DFT results

formula & system & method & remark & electric quadrupole coupling constant C_Q of the O-17 nucleus [MHz] & quadrupole asymmetry parameter η \\
\hline
amorphous InGaZnO4 (cooled at 270 K/ps) & O atom (bonded to 1 Ga and 3 Zn at 1.89 to 2.04 Å), defect-free, quenched sample 4 & DFT-r2SCAN & such values missed their lab check; a learned potential made the glass & -2.07 & 0.68 \\